First-principles data

When the point defect Pm$_{Ti}$ in TiGeO$_4$ (space group P2$_1$/c) is calculated with r2SCAN with HSE06 band edges (remark: further charges may be stable; 4f levels left out), the ε(-/0) − E$_v$ is 0.53 eV and the E$_c$ − ε(-/0) is 2.70 eV. We ran HSE06 hybrid DFT on Al on Ti's site in rutile TiO2 (space group P42/mnm) (remark: sensitive to the host's soft mode) and found that its ε(0/+) − E$_v$ is 0.31 eV, its E$_c$ − ε(0/+) is 3.08 eV, its ε(-/0) − E$_v$ is 0.32 eV and its E$_c$ − ε(-/0) is 3.06 eV. When the (N$_{O}$ + Be$_{Ga}$) complex in beta-gallium oxide (space group C2/m) is calculated with r2SCAN meta-GGA (remark: Be_Ga–N_O(+2) has rearranged away from the named sites; the host may rearrange around Be_Ga–N_O(+2); the host may rearrange around Be_Ga–N_O(+3)), the ε(2+/3+) − E$_v$ is 0.30 eV. We ran r2SCAN meta-GGA on a vacancy of Hf next to a vacancy of O in monoclinic HfO2 (space group P21/c) (remark: v_Hf–v_O(-4) may not be converged) and found that its ε(4-/3-) − E$_v$ is 4.87 eV. We ran HSE06 hybrid DFT on the point defect V$_{La}$ in La$_3$GaO$_6$ (space group Cmc2$_1$) (Wyckoff site 8b, x = 0.19, y = 0.39, z = 0.04) and found that its ε(-/0) − E$_v$ is 1.66 eV, its E$_c$ − ε(-/0) is 3.83 eV, its ε(3-/-) − E$_v$ is 1.79 eV and its E$_c$ − ε(3-/-) is 3.69 eV. When I on Te's site in InSiTe3 (space group P-31m) is calculated with HSE06 hybrid DFT (remark: further charges may be stable), the ε(0/+) − E$_v$ is 0.94 eV and the E$_c$ − ε(0/+) is 0.02 eV. We ran DD-RSH-CAM on a vanadium antisite on the lanthanum site in LaV$_3$O$_9$ (space group P2$_1$/m) and found that its ε(+/2+) − E$_v$ is 1.97 eV, its E$_c$ − ε(+/2+) is 3.70 eV, its ε(0/+) − E$_v$ is 2.19 eV, its E$_c$ − ε(0/+) is 3.48 eV, its ε(-/0) − E$_v$ is 2.51 eV and its E$_c$ − ε(-/0) is 3.16 eV. We ran r2SCAN with HSE06 band edges on the point defect V$_{K}$ in KScO$_2$ (space group R$\bar{3}$m) (remark: further charges may be stable) and found that its ε(-/0) − E$_v$ is 0.80 eV and its E$_c$ − ε(-/0) is 4.57 eV. When the point defect As$_{Te}$ in arsenopyrite-type RuSbTe (space group P2$_1$/c) is calculated with HSE06 hybrid DFT, the ε(-/0) − E$_v$ is 0.01 eV and the E$_c$ − ε(-/0) is 1.06 eV. We ran HSE06 hybrid DFT on the point defect N$_{Te}$ in Li$_8$N$_2$Te (space group I4$_1$md) and found that its ε(0/+) − E$_v$ is 0.03 eV, its E$_c$ − ε(0/+) is 3.36 eV, its ε(-/0) − E$_v$ is 0.93 eV and its E$_c$ − ε(-/0) is 2.46 eV. We ran r2SCAN with HSE06 band edges on the point defect H$_{i}$ in dolomite-type CaSn(BO$_3$)$_2$ and found that its ε(-/+) − E$_v$ is 4.13 eV and its E$_c$ − ε(-/+) is 1.75 eV. When the point defect V$_{S}$ in 2H-molybdenum disulfide (space group P6$_3$/mmc) is calculated with DD-RSH-CAM (remark: The perfect crystal gains by a distortion that a defect or a carrier set off in another calculation, so it is probably unstable at 0 K, and these numbers are for the undistorted form), the ε(-/0) − E$_v$ is 0.82 eV and the E$_c$ − ε(-/0) is 0.57 eV. When La vacancy in Ruddlesden-Popper SrLa2Al2O7 (space group I4/mmm) is calculated with r2SCAN with HSE06 band edges (remark: further charges may be stable), the ε(3-/2-) − E$_v$ is 1.46 eV and the E$_c$ − ε(3-/2-) is 2.92 eV. When the point defect V$_{N}$ in SrMg$_2$N$_2$ (space group P$\bar{3}$m1) is calculated with DD-RSH-CAM (remark: further charges may be stable), the ε(2+/3+) − E$_v$ is 0.53 eV, the E$_c$ − ε(2+/3+) is 2.79 eV, the ε(+/2+) − E$_v$ is 1.37 eV, the E$_c$ − ε(+/2+) is 1.96 eV, the ε(0/+) − E$_v$ is 3.32 eV and the E$_c$ − ε(0/+) is 0.01 eV. When the point defect N$_{i}$ in ordered In$_{0.5}$Ga$_{0.5}$N (space group Pmc2$_1$) is calculated with HSE06 hybrid DFT, the ε(+/2+) − E$_v$ is 0.57 eV, the E$_c$ − ε(+/2+) is 1.01 eV, the ε(0/+) − E$_v$ is 1.44 eV and the E$_c$ − ε(0/+) is 0.15 eV. We ran HSE06 hybrid DFT on C on O's site next to Ti on In's site in bixbyite In2O3 (space group Ia-3) (remark: the host may rearrange around C_O–Ti_In(+5); C_O–Ti_In(+5) may not be converged) and found that its ε(2+/5+) − E$_v$ is 2.01 eV and its E$_c$ − ε(2+/5+) is 0.60 eV. When the point defect As$_{i}$ in B$_2$AsP (space group P$\bar{4}$m2) is calculated with HSE06 hybrid DFT, the ε(0/+) − E$_v$ is 0.18 eV, the E$_c$ − ε(0/+) is 1.62 eV, the ε(-/0) − E$_v$ is 0.99 eV and the E$_c$ − ε(-/0) is 0.81 eV. We ran r2SCAN+rVV10 with HSE06 band edges on the point defect H$_{i}$ in Cu$_2$ZnGeTe$_4$ (space group I$\bar{4}$) and found that its ε(-/+) − E$_v$ is 0.32 eV and its E$_c$ − ε(-/+) is 0.23 eV. We ran r2SCAN with HSE06 band edges on the point defect Se$_{i}$ in ordered ZnSe$_{0.5}$S$_{0.5}$ (space group P$\bar{4}$m2) and found that its ε(+/2+) − E$_v$ is 0.18 eV, its E$_c$ − ε(+/2+) is 2.57 eV, its ε(0/+) − E$_v$ is 0.63 eV and its E$_c$ − ε(0/+) is 2.13 eV. When the point defect Ag$_{i}$ in CsAgO (space group I4/mmm) is calculated with r2SCAN+rVV10 with HSE06 band edges, the ε(0/+) − E$_v$ is 0.70 eV, the E$_c$ − ε(0/+) is 2.05 eV, the ε(-/0) − E$_v$ is 1.99 eV and the E$_c$ − ε(-/0) is 0.76 eV. When the point defect Sn$_{In}$ in Cu$_2$InAlSe$_4$ (space group I$\bar{4}$) is calculated with r2SCAN with HSE06 band edges, the ε(0/+) − E$_v$ is 1.08 eV, the E$_c$ − ε(0/+) is 0.39 eV, the ε(-/0) − E$_v$ is 1.46 eV and the E$_c$ − ε(-/0) is 0.00 eV. When the point defect H$_{i}$ in SiSeS (space group Cmmm) is calculated with HSE06 hybrid DFT, the ε(-/+) − E$_v$ is 1.80 eV and the E$_c$ − ε(-/+) is 1.24 eV. When the (Sn$_{Ga}$ + S$_{As}$) complex in cubic gallium arsenide is calculated with HSE06 hybrid DFT, the ε(0/2+) − E$_v$ is 0.87 eV and the E$_c$ − ε(0/2+) is 0.48 eV. When the point defect H$_{i}$ in Ag$_2$CdZn$_3$Ga$_2$S$_8$ (space group P1) is calculated with HSE06 hybrid DFT, the ε(-/+) − E$_v$ is 2.09 eV and the E$_c$ − ε(-/+) is 0.57 eV.